First-principles data

HSE06-D3(BJ)//r²SCAN+rVV10 with a CCSD(T) cluster correction run on otherwise H-covered Si(001)-2×1, reaction Si2H6(g) → SiH3* + SiH3* (dissociative adsorption) at the two atoms of one dimer (bare Si and bare Si), 2.36 nm² cell (remark: not checked against measurements) finished: pre-reaction adsorption energy, negative when bound = -0.45 eV, reaction energy ΔE, separated reactants → product = -2.76 eV
HSE06-D3(BJ)//r²SCAN+rVV10 run on crystalline SiO2 in the α-cristobalite form, (101) face, with 4.9 F atoms/nm², ligand transfer F* + SiCl2(CH3)2 → Cl* + SiFCl(CH3)2, which hands Cl to a top Si atom (originally bonded to 3 O and 1 F), simulation cell with a 1.63 nm² cross-section parallel to the surface (remark: not checked against measurements) finished: binding energy of the reactant on the surface before reaction (negative if bound) = -0.45 eV, ΔE (separated reactants → separated products) = 0.05 eV, ΔE from separated reactants to adsorbed products, prior to desorption = -0.30 eV, desorption energy of the gaseous reaction product = 0.35 eV